Computed values

Within vdW-DF2, SrZrAu2 (P4/mmm) (in the SrZrPt2 lattice) is found to have a density of states within about 0.2 eV of the Fermi energy of 1.044 states/eV per atom and an average Fermi velocity of 3.013 10⁵ m/s.

HgInPTe (R3m) (biaxially strained by -1.5% in the (10-10) plane) was studied in SCAN+rVV10, where its density of states within about 0.2 eV of the Fermi energy equals 0.028 states/eV per atom.